[r²SCAN+rVV10] fluorinated anatase TiO2 (101) with 5.2 terminal F per nm² plus 5.2 bridging F per nm², N atom (bonded to 2 C, and to Ti of the surface) of intact adsorbed pyridine, areal coverage of 0.86 per square nanometer: bond length N-C = 1.34 Å, bond length N-Ti (to the surface) = 2.28 Å, height above the adsorbate-free surface's top heavy atom = 0.6 Å